Relaxed structures from a DFT study of Ti on Si's site next to interstitial C in SiC (P63mc)

They can include metastable forms and reference structures, such as a clean host or a free molecule. Learned potentials proposed many of the starting structures, and made any amorphous part.

A periodic cell (C201Si199Ti, charge -1, net moment 1 μB), relaxed in HSE06:
401
Lattice="15.3638 0 0 -7.6819 13.3055 0 0 0 20.1123" pbc="T T T"
Si 9.216 0.001 0
Si 7.68 2.661 0.001
Si 10.752 2.661 0
Si -0.004 5.321 -0.001
Si 3.07 5.319 0.003
Si 6.145 5.32 0
Si 9.216 5.321 0
Si 12.289 5.321 0
Si -1.54 7.981 -0.001
Si 1.533 7.982 0.002
Si 4.606 7.981 0
Si -0.004 10.644 0.003
Si 3.069 10.644 0
Si 6.142 10.643 -0.002
Si -4.614 13.303 0.026
C 6.156 0.005 1.867
C 9.217 0.001 1.882
C 12.281 0 1.877
C 15.339 0.003 1.858
C 1.517 2.669 1.862
C 4.618 2.669 1.867
C 7.68 2.66 1.887
C 10.751 2.661 1.885
C 13.821 2.66 1.882
C -0.006 5.322 1.882
C 3.069 5.318 1.887
C 6.145 5.321 1.882
C 9.216 5.32 1.885
C 12.288 5.321 1.884
C -1.54 7.979 1.882
C 1.531 7.981 1.886
C 4.604 7.979 1.883
C 7.677 7.975 1.877
C 10.75 7.979 1.882
C -3.077 10.624 1.862
C -0.006 10.644 1.887
C 3.066 10.642 1.883
C 6.138 10.64 1.88
C 9.208 10.622 1.858
C -4.617 13.301 1.935
Si -0.005 1.768 2.51
Si 3.065 1.822 2.498
Si 6.141 1.772 2.52
Si 9.216 1.773 2.517
Si 12.287 1.772 2.513
Si -1.54 4.433 2.514
Si 1.528 4.434 2.517
Si 4.611 4.435 2.522
Si 7.68 4.434 2.517
Si 10.752 4.434 2.515
Si -3.077 7.095 2.514
Si -0.006 7.093 2.515
Si 3.068 7.092 2.516
Si 6.142 7.093 2.512
Si 9.214 7.094 2.513
Si 7.673 9.747 2.512
Si -4.618 9.757 2.51
Si -1.542 9.751 2.517
Si 1.53 9.756 2.516
Si 4.602 9.754 2.513
Si -6.204 12.385 2.502
Si -3.035 12.389 2.498
Si 0.001 12.421 2.522
Si 3.067 12.418 2.512
Si 6.131 12.416 2.512
C 3.067 1.973 4.327
C -6.339 12.307 4.32
C -2.904 12.315 4.327
C -0.007 1.764 4.404
C 6.147 1.775 4.415
C 9.222 1.776 4.409
C 12.285 1.772 4.405
C -1.542 4.433 4.406
C 7.685 4.438 4.409
C 10.754 4.435 4.407
C 1.514 4.457 4.409
C 4.628 4.459 4.41
C -3.078 7.094 4.406
C -0.005 7.094 4.406
C 3.065 7.093 4.407
C 6.137 7.093 4.4
C 9.213 7.093 4.405
C -1.529 9.727 4.409
C 4.593 9.748 4.402
C 7.649 9.715 4.397
C -4.622 9.757 4.404
C 1.53 9.753 4.407
C 0.03 12.424 4.41
C 3.066 12.414 4.4
C 6.092 12.412 4.397
Ti 3.087 0.009 4.839
Si 9.231 0 5.028
Si 1.528 2.678 5.02
Si 4.614 2.679 5.046
Si 7.685 2.663 5.034
Si 10.756 2.663 5.029
Si 13.827 2.654 5.025
Si -0.008 5.328 5.028
Si 3.072 5.317 5.026
Si 6.151 5.334 5.028
Si 9.22 5.324 5.029
Si 12.29 5.322 5.027
Si -1.536 7.974 5.028
Si 1.53 7.98 5.026
Si 4.601 7.978 5.024
Si 7.667 7.968 5.025
Si 10.748 7.987 5.025
Si -3.063 10.63 5.02
Si -0.005 10.647 5.026
Si 3.064 10.641 5.024
Si 6.129 10.635 5.017
Si 9.169 10.626 5.019
Si -1.519 13.301 5.046
Si 4.588 13.301 5.025
Si 7.641 13.273 5.019
C 3.771 0.404 6.583
C -5.088 13.029 6.826
C 6.314 0.014 6.938
C 9.273 0.003 6.916
C 1.546 2.636 6.915
C -1.536 2.66 6.915
C 7.718 2.682 6.925
C 10.77 2.667 6.918
C 4.706 2.801 6.938
C -3.067 5.326 6.915
C -0.001 5.32 6.916
C 3.071 5.316 6.916
C 9.231 5.333 6.918
C 6.175 5.369 6.916
C -4.611 7.985 6.915
C -1.539 7.985 6.916
C 1.53 7.98 6.914
C 4.598 7.977 6.912
C 7.665 7.964 6.913
C -0.007 10.647 6.916
C 3.062 10.638 6.912
C 6.115 10.627 6.908
C 9.136 10.551 6.911
C -3.09 10.666 6.915
C 4.583 13.301 6.913
C 7.559 13.282 6.911
Si 1.386 0.855 7.543
Si 10.771 0.892 7.547
Si 13.776 0.881 7.542
Si 0.009 3.542 7.539
Si 9.244 3.563 7.545
Si 12.302 3.554 7.542
Si -1.533 6.211 7.544
Si 1.538 6.206 7.539
Si 4.612 6.208 7.541
Si 7.694 6.222 7.547
Si 10.765 6.216 7.542
Si 9.187 8.829 7.542
Si -3.074 8.882 7.539
Si -0.003 8.874 7.539
Si 3.066 8.867 7.538
Si 6.135 8.86 7.538
Si -4.713 11.418 7.543
Si 1.536 11.535 7.541
Si 4.594 11.528 7.538
Si 7.644 11.51 7.535
Si 7.784 0.902 7.555
Si 4.944 1.081 7.623
Si 3.095 3.537 7.551
Si 6.209 3.63 7.555
Si -1.535 11.557 7.551
C 1.521 0.893 9.433
C 7.711 0.9 9.449
C 10.764 0.893 9.442
C 13.82 0.889 9.438
C 0.003 3.55 9.435
C 3.081 3.545 9.445
C 6.171 3.568 9.449
C 9.234 3.558 9.44
C 12.299 3.553 9.436
C -1.532 6.212 9.437
C 1.54 6.209 9.435
C 4.614 6.209 9.437
C 7.691 6.215 9.442
C 10.763 6.214 9.436
C -3.07 8.873 9.435
C 0.001 8.874 9.435
C 3.072 8.871 9.434
C 6.144 8.868 9.434
C 9.216 8.864 9.438
C -4.612 11.516 9.433
C -1.535 11.541 9.445
C 1.538 11.536 9.437
C 4.606 11.532 9.434
C 7.676 11.528 9.434
C 4.658 0.916 9.463
Si 3.082 0.006 10.006
Si 6.175 0.006 10.076
Si 9.234 0.003 10.065
Si 12.293 0 10.06
Si -1.533 2.662 10.055
Si 1.538 2.66 10.055
Si 4.629 2.684 10.076
Si 7.702 2.673 10.066
Si 10.765 2.666 10.059
Si -3.067 5.326 10.056
Si 0.003 5.323 10.054
Si 3.077 5.322 10.055
Si 6.156 5.334 10.065
Si 9.227 5.329 10.059
Si -4.607 7.987 10.055
Si -1.535 7.987 10.054
Si 1.537 7.984 10.053
Si 4.609 7.983 10.054
Si 7.683 7.986 10.06
Si -3.073 10.647 10.055
Si 0.001 10.649 10.055
Si 3.072 10.645 10.054
Si 6.143 10.643 10.053
Si 9.213 10.641 10.055
Si 7.676 13.303 10.055
C 0 0 11.942
C 3.082 0.006 11.915
C 12.294 -0.001 11.947
C -1.533 2.663 11.943
C 1.54 2.663 11.943
C 10.761 2.664 11.946
C -3.069 5.325 11.943
C 0.003 5.323 11.942
C 3.076 5.325 11.944
C 9.223 5.327 11.946
C -4.606 7.986 11.943
C -1.534 7.986 11.942
C 1.538 7.985 11.941
C 4.61 7.985 11.943
C 7.682 7.987 11.947
C -6.146 10.645 11.942
C -3.07 10.647 11.943
C 0.003 10.646 11.944
C 3.074 10.645 11.943
C 6.145 10.644 11.942
C 6.16 0.003 11.956
C 9.227 0.001 11.951
C 4.619 2.672 11.956
C 7.691 2.667 11.951
C 6.15 5.33 11.951
Si 0.004 1.775 12.569
Si 3.078 1.775 12.563
Si 6.154 1.779 12.577
Si 9.225 1.776 12.575
Si 12.296 1.775 12.571
Si -1.533 4.437 12.57
Si 1.539 4.436 12.57
Si 4.613 4.443 12.578
Si 7.687 4.441 12.575
Si 10.759 4.438 12.572
Si -3.07 7.099 12.57
Si 0.002 7.098 12.569
Si 3.073 7.098 12.571
Si 6.147 7.102 12.575
Si 9.221 7.1 12.571
Si -4.607 9.761 12.569
Si -1.534 9.76 12.57
Si 1.538 9.758 12.571
Si 4.609 9.758 12.571
Si 7.682 9.761 12.572
Si -6.138 12.423 12.558
Si -3.069 12.423 12.563
Si 0.008 12.418 12.578
Si 3.078 12.417 12.575
Si 6.148 12.418 12.572
C 0.002 1.775 14.461
C 3.075 1.774 14.458
C 6.149 1.777 14.467
C 9.222 1.775 14.466
C 12.293 1.774 14.463
C -1.535 4.437 14.461
C 1.538 4.436 14.463
C 4.61 4.439 14.468
C 7.684 4.438 14.466
C 10.757 4.437 14.464
C -3.071 7.098 14.461
C 0.001 7.097 14.461
C 3.073 7.098 14.463
C 6.145 7.099 14.465
C 9.219 7.098 14.463
C -4.608 9.759 14.461
C -1.535 9.759 14.463
C 1.537 9.757 14.463
C 4.609 9.758 14.463
C 7.682 9.76 14.463
C -6.141 12.421 14.455
C -3.072 12.421 14.458
C 0.003 12.418 14.468
C 3.075 12.417 14.465
C 6.147 12.419 14.463
Si 0.003 0.001 15.08
Si 3.075 0.002 15.081
Si 6.146 0.001 15.084
Si 9.221 0 15.086
Si 12.293 0 15.083
Si -1.535 2.662 15.081
Si 1.538 2.661 15.082
Si 4.61 2.662 15.084
Si 7.685 2.663 15.085
Si 10.757 2.662 15.085
Si -3.071 5.324 15.083
Si 0.001 5.323 15.082
Si 3.073 5.324 15.086
Si 6.147 5.325 15.086
Si 9.22 5.324 15.085
Si -4.608 7.985 15.081
Si -1.535 7.984 15.082
Si 1.536 7.984 15.084
Si 4.609 7.984 15.085
Si 7.682 7.985 15.083
Si -6.144 10.648 15.08
Si -3.073 10.647 15.082
Si 0.001 10.644 15.086
Si 3.073 10.644 15.085
Si 6.145 10.645 15.084
C 0 0 16.966
C 3.072 0 16.966
C 6.144 0.001 16.97
C 9.219 0 16.969
C 12.29 0 16.967
C -1.538 2.662 16.964
C 1.536 2.66 16.968
C 4.609 2.66 16.97
C 7.683 2.662 16.968
C 10.755 2.662 16.969
C -3.073 5.323 16.968
C 0 5.323 16.967
C 3.072 5.323 16.97
C 6.145 5.323 16.969
C 9.219 5.323 16.969
C -4.609 7.982 16.964
C -1.536 7.983 16.967
C 1.535 7.983 16.97
C 4.607 7.983 16.97
C 7.68 7.983 16.967
C -6.146 10.645 16.966
C -3.074 10.645 16.968
C 0 10.644 16.97
C 3.071 10.644 16.97
C 6.143 10.644 16.967
Si 1.538 0.885 17.6
Si 4.606 0.886 17.603
Si 7.682 0.888 17.597
Si 10.754 0.888 17.598
Si 13.825 0.888 17.593
Si -0.002 3.549 17.594
Si 3.072 3.548 17.598
Si 6.146 3.548 17.597
Si 9.218 3.549 17.6
Si 12.291 3.549 17.598
Si -1.537 6.209 17.598
Si 1.535 6.209 17.6
Si 4.608 6.209 17.6
Si 7.682 6.209 17.598
Si 10.754 6.209 17.598
Si -3.074 8.869 17.594
Si -0.001 8.87 17.6
Si 3.071 8.87 17.6
Si 6.144 8.87 17.598
Si 9.218 8.869 17.593
Si -4.61 11.534 17.6
Si -1.537 11.531 17.598
Si 1.535 11.531 17.6
Si 4.608 11.531 17.598
Si 7.68 11.531 17.595
C 1.535 0.884 19.492
C 4.604 0.884 19.495
C 7.683 0.889 19.484
C 10.751 0.888 19.487
C 13.82 0.889 19.478
C -0.007 3.55 19.48
C 3.07 3.547 19.486
C 6.147 3.548 19.484
C 9.217 3.548 19.49
C 12.288 3.548 19.488
C -1.539 6.208 19.487
C 1.534 6.208 19.49
C 4.607 6.207 19.49
C 7.68 6.207 19.487
C 10.753 6.207 19.488
C -3.076 8.864 19.48
C -0.003 8.87 19.49
C 3.069 8.869 19.49
C 6.142 8.868 19.488
C 9.216 8.863 19.478
C -4.613 11.532 19.492
C -1.539 11.53 19.486
C 1.533 11.531 19.49
C 4.605 11.531 19.488
C 7.677 11.529 19.482
Si 6.148 0.002 20.107
Si 12.287 0.001 20.108
Si 15.353 0.001 20.101
Si 1.527 2.663 20.103
Si 4.612 2.663 20.107
Si 13.823 2.66 20.11
Si 7.68 7.98 20.108
Si 10.752 7.981 20.11
Si -3.076 10.636 20.103
Si 9.213 10.635 20.101

A periodic cell (C201Si199Ti, charge +2), relaxed in DD-r2SCAN (15.1% exact exchange):
401
Lattice="15.3472 0 0 -7.6736 13.291 0 0 0 20.0951" pbc="T T T"
Si 3.073 0.003 0.021
C 6.173 0.008 1.862
C 9.22 0.005 1.875
C 12.274 0.004 1.877
C 15.324 0.007 1.871
C -1.538 2.661 1.88
C 1.511 2.683 1.861
C 4.628 2.685 1.862
C 7.679 2.662 1.879
C 10.744 2.661 1.88
C -3.07 5.317 1.88
C -0.006 5.322 1.878
C 3.069 5.321 1.882
C 6.148 5.325 1.875
C 9.211 5.317 1.88
C -4.604 7.971 1.88
C -1.533 7.968 1.878
C 1.534 7.975 1.882
C 4.604 7.976 1.881
C 7.675 7.97 1.877
C -3.061 10.601 1.861
C 0.003 10.631 1.882
C 3.07 10.634 1.881
C 6.137 10.632 1.883
C 9.202 10.611 1.871
C 3.078 0.006 2.03
Si -0.011 1.78 2.504
Si 6.152 1.78 2.502
Si 9.215 1.775 2.507
Si 12.274 1.775 2.508
Si 3.069 1.909 2.466
Si -1.538 4.435 2.508
Si 7.678 4.436 2.507
Si 10.744 4.432 2.508
Si 1.524 4.456 2.509
Si 4.617 4.461 2.505
Si -3.068 7.085 2.508
Si 0 7.09 2.508
Si 3.069 7.095 2.509
Si 6.14 7.093 2.506
Si 9.208 7.085 2.508
Si -4.603 9.734 2.504
Si -1.519 9.726 2.509
Si 1.539 9.745 2.509
Si 4.6 9.745 2.509
Si 7.659 9.729 2.509
Si -6.237 12.349 2.484
Si -2.952 12.337 2.466
Si 0.032 12.402 2.505
Si 3.073 12.405 2.506
Si 6.116 12.402 2.509
Ti 3.104 0.021 4.277
C 3.067 1.99 4.347
C -2.883 12.295 4.347
C -0.004 1.775 4.399
C 6.14 1.773 4.399
C 9.213 1.774 4.4
C 12.275 1.773 4.401
C -1.537 4.433 4.401
C 7.677 4.435 4.4
C 10.744 4.431 4.401
C 1.516 4.462 4.403
C 4.626 4.474 4.394
C -3.069 7.086 4.401
C 0.001 7.09 4.399
C 3.068 7.094 4.4
C 6.139 7.096 4.396
C 9.207 7.087 4.401
C -4.604 9.743 4.399
C -1.517 9.716 4.403
C 1.538 9.744 4.4
C 4.6 9.745 4.4
C 7.658 9.724 4.399
C -6.272 12.329 4.384
C 0.048 12.403 4.394
C 3.075 12.402 4.396
C 6.11 12.404 4.399
Si 9.235 0.003 5.019
Si 12.263 0.002 5.021
Si 15.297 0.005 5.019
Si 1.503 2.703 5.018
Si 4.636 2.722 5.009
Si 7.686 2.666 5.019
Si 10.745 2.663 5.022
Si 13.801 2.665 5.02
Si -0.012 5.331 5.023
Si 3.069 5.329 5.019
Si 6.154 5.339 5.019
Si 9.212 5.316 5.022
Si 12.275 5.316 5.022
Si -1.528 7.958 5.023
Si 1.535 7.975 5.022
Si 4.602 7.976 5.021
Si 7.667 7.962 5.021
Si 10.743 7.962 5.02
Si -3.047 10.584 5.018
Si 0.01 10.627 5.019
Si 3.069 10.631 5.021
Si 6.128 10.627 5.02
Si 9.187 10.588 5.019
Si -1.464 13.288 5.009
C 3.605 0.31 6.328
C 1.531 2.655 6.909
C 4.642 2.739 6.899
C 7.686 2.666 6.908
C 10.747 2.66 6.908
C 13.808 2.659 6.908
C -3.069 5.318 6.908
C -0.003 5.321 6.908
C 3.066 5.316 6.906
C 6.15 5.341 6.905
C 9.211 5.32 6.908
C -1.533 7.971 6.908
C 1.532 7.974 6.906
C 4.598 7.973 6.905
C 7.661 7.962 6.906
C 10.741 7.971 6.908
C -3.075 10.633 6.909
C -0.003 10.632 6.906
C 3.064 10.629 6.905
C 6.124 10.625 6.906
C 9.163 10.58 6.906
C -1.447 13.284 6.899
C 1.56 13.289 6.905
C 4.586 13.287 6.906
C 7.604 13.279 6.906
C -4.968 13.082 7.042
Si 7.741 0.896 7.544
Si 10.747 0.89 7.542
Si 13.759 0.89 7.544
Si 4.866 1.038 7.542
Si 12.274 3.55 7.54
Si -0.018 3.564 7.543
Si 3.07 3.559 7.55
Si 6.18 3.599 7.544
Si 9.221 3.552 7.539
Si -1.538 6.202 7.543
Si 1.532 6.207 7.538
Si 4.603 6.207 7.538
Si 7.678 6.205 7.542
Si 10.745 6.198 7.54
Si -3.062 8.837 7.543
Si 9.185 8.813 7.544
Si 0.002 8.858 7.538
Si 3.065 8.859 7.537
Si 6.128 8.852 7.539
Si -1.522 11.514 7.55
Si 1.538 11.517 7.538
Si 4.591 11.515 7.539
Si 7.639 11.5 7.549
Si 1.321 0.955 7.611
Si -4.652 11.301 7.611
C 1.511 0.892 9.447
C 4.608 0.889 9.382
C 7.681 0.889 9.427
C 10.742 0.888 9.429
C 13.802 0.886 9.43
C -0.004 3.547 9.429
C 3.066 3.544 9.43
C 6.144 3.55 9.427
C 9.211 3.547 9.427
C 12.277 3.546 9.428
C -1.536 6.202 9.429
C 1.533 6.202 9.427
C 4.603 6.202 9.427
C 7.674 6.202 9.429
C 10.743 6.202 9.428
C -3.07 8.857 9.429
C -0.002 8.86 9.427
C 3.067 8.86 9.426
C 6.136 8.858 9.428
C 9.203 8.853 9.43
C -4.611 11.496 9.447
C -1.537 11.517 9.43
C 1.533 11.52 9.427
C 4.6 11.518 9.428
C 7.667 11.516 9.433
Si 3.066 -0.001 10.032
Si 1.528 2.678 10.068
Si 4.606 2.673 10.05
Si 7.681 2.663 10.055
Si 10.743 2.66 10.053
Si 13.806 2.661 10.056
Si -3.07 5.317 10.053
Si -0.002 5.322 10.054
Si 3.068 5.323 10.053
Si 6.139 5.323 10.056
Si 9.209 5.317 10.053
Si -1.532 7.971 10.054
Si 1.534 7.975 10.051
Si 4.6 7.974 10.051
Si 7.666 7.97 10.057
Si 10.741 7.969 10.056
Si -3.057 10.618 10.068
Si 0.005 10.629 10.053
Si 3.066 10.63 10.051
Si 6.127 10.627 10.056
Si 9.185 10.616 10.071
Si -1.522 13.286 10.05
Si 1.54 13.289 10.056
Si 4.595 13.288 10.057
Si 7.647 13.281 10.071
C 3.071 0.002 11.912
C 6.136 0.003 11.926
C 9.208 0 11.934
C 12.276 -0.001 11.936
C 15.342 -0.001 11.941
C -1.536 2.658 11.934
C 1.533 2.66 11.938
C 4.605 2.656 11.926
C 7.674 2.659 11.932
C 10.743 2.659 11.933
C -3.07 5.317 11.933
C -0.001 5.317 11.934
C 3.068 5.316 11.933
C 6.138 5.317 11.934
C 9.208 5.317 11.933
C -4.605 7.975 11.934
C -1.536 7.975 11.934
C 1.533 7.975 11.932
C 4.602 7.974 11.932
C 7.671 7.974 11.936
C -3.07 10.631 11.938
C -0.002 10.633 11.933
C 3.067 10.632 11.932
C 6.136 10.632 11.935
C 9.204 10.63 11.941
Si -0.005 1.774 12.567
Si 3.069 1.773 12.56
Si 6.141 1.774 12.561
Si 9.209 1.773 12.563
Si 12.275 1.772 12.564
Si -1.536 4.432 12.563
Si 1.533 4.434 12.567
Si 4.604 4.432 12.562
Si 7.674 4.432 12.563
Si 10.743 4.431 12.563
Si -3.07 7.088 12.563
Si 0 7.089 12.563
Si 3.068 7.09 12.563
Si 6.136 7.089 12.565
Si 9.206 7.088 12.564
Si -4.605 9.743 12.567
Si -1.533 9.745 12.567
Si 1.534 9.746 12.563
Si 4.6 9.745 12.564
Si 7.667 9.744 12.57
Si -6.14 12.405 12.561
Si -3.069 12.406 12.56
Si 0.001 12.405 12.562
Si 3.068 12.403 12.565
Si 6.132 12.402 12.57
C 3.07 1.771 14.448
C 6.138 1.773 14.448
C 9.208 1.772 14.449
C 4.603 4.428 14.45
C 7.673 4.431 14.449
C 10.743 4.431 14.45
C 0 7.089 14.45
C -6.137 12.407 14.449
C -3.071 12.407 14.448
C -0.003 12.406 14.45
C -0.001 1.772 14.453
C 12.277 1.772 14.45
C -1.535 4.431 14.45
C 1.534 4.43 14.453
C -3.07 7.089 14.45
C 3.069 7.089 14.45
C 6.137 7.089 14.451
C 9.207 7.089 14.45
C -4.605 9.747 14.453
C -1.536 9.748 14.453
C 1.534 9.747 14.45
C 4.603 9.747 14.451
C 7.673 9.748 14.455
C 3.069 12.405 14.451
C 6.139 12.405 14.455
Si 0 0.001 15.074
Si 3.07 0.001 15.072
Si 6.138 0.002 15.071
Si 9.208 0.001 15.069
Si 12.276 0.001 15.072
Si 1.534 2.658 15.073
Si 4.605 2.657 15.071
Si 7.675 2.66 15.068
Si 10.743 2.659 15.07
Si 13.81 2.66 15.07
Si -3.07 5.317 15.07
Si -0.001 5.318 15.071
Si 3.069 5.317 15.071
Si 6.139 5.317 15.069
Si 9.208 5.317 15.07
Si -1.535 7.974 15.071
Si 1.534 7.975 15.071
Si 4.603 7.975 15.072
Si 7.673 7.974 15.072
Si 10.742 7.973 15.07
Si -6.138 10.634 15.074
Si -3.071 10.634 15.073
Si 0 10.633 15.071
Si 3.068 10.633 15.072
Si 6.137 10.632 15.074
C 0.003 0.002 16.961
C 3.07 0.001 16.96
C 6.137 0.002 16.958
C 9.209 0 16.952
C 12.278 0 16.954
C -1.536 2.659 16.952
C 1.535 2.656 16.96
C 4.604 2.657 16.958
C 7.675 2.66 16.95
C 10.743 2.659 16.953
C -3.07 5.317 16.953
C 0 5.318 16.953
C 3.07 5.318 16.954
C 6.139 5.318 16.952
C 9.209 5.317 16.953
C -4.604 7.974 16.952
C -1.534 7.975 16.953
C 1.535 7.975 16.954
C 4.604 7.975 16.955
C 7.673 7.976 16.954
C -6.137 10.636 16.961
C -3.072 10.635 16.96
C 0.001 10.634 16.954
C 3.069 10.633 16.955
C 6.138 10.633 16.956
Si 1.539 0.885 17.588
Si 4.602 0.886 17.586
Si 7.677 0.889 17.575
Si 10.744 0.888 17.578
Si 13.81 0.889 17.578
Si -0.003 3.547 17.576
Si 3.07 3.548 17.579
Si 6.143 3.547 17.575
Si 9.21 3.546 17.579
Si 12.277 3.546 17.579
Si -1.536 6.203 17.579
Si 1.534 6.204 17.58
Si 4.605 6.204 17.58
Si 7.675 6.203 17.578
Si 10.743 6.202 17.579
Si -3.069 8.857 17.576
Si 0.001 8.861 17.58
Si 3.069 8.861 17.582
Si 6.138 8.861 17.581
Si 9.209 8.859 17.578
Si -4.604 11.524 17.588
Si -1.532 11.518 17.579
Si 1.536 11.52 17.58
Si 4.603 11.52 17.581
Si 7.671 11.518 17.581
C 1.541 0.885 19.498
C 4.603 0.886 19.495
C 7.68 0.891 19.465
C 10.745 0.889 19.468
C 13.811 0.89 19.468
C -0.005 3.548 19.465
C 3.07 3.548 19.47
C 6.146 3.549 19.465
C 9.211 3.546 19.47
C 12.277 3.546 19.47
C -1.536 6.203 19.469
C 1.534 6.204 19.471
C 4.605 6.204 19.472
C 7.676 6.204 19.468
C 10.744 6.202 19.47
C -3.069 8.855 19.465
C 0 8.861 19.471
C 3.07 8.861 19.472
C 6.139 8.861 19.472
C 9.21 8.858 19.468
C -4.603 11.526 19.498
C -1.532 11.519 19.47
C 1.536 11.52 19.472
C 4.604 11.52 19.472
C 7.673 11.519 19.473
Si 6.156 0.002 20.075
Si 9.214 0.002 20.085
Si 12.276 0.002 20.087
Si 15.336 0.001 20.08
Si 1.527 2.673 20.075
Si 4.614 2.673 20.075
Si 7.679 2.662 20.086
Si 10.744 2.66 20.089
Si 13.809 2.662 20.087
Si -3.07 5.317 20.089
Si -0.002 5.321 20.087
Si 3.069 5.322 20.089
Si 6.143 5.322 20.085
Si 9.21 5.317 20.089
Si -1.533 7.972 20.087
Si 1.535 7.976 20.09
Si 4.604 7.976 20.09
Si 7.673 7.973 20.087
Si 10.744 7.971 20.087
Si -3.062 10.62 20.075
Si 0.004 10.631 20.089
Si 3.07 10.633 20.09
Si 6.135 10.632 20.09
Si 9.203 10.624 20.08
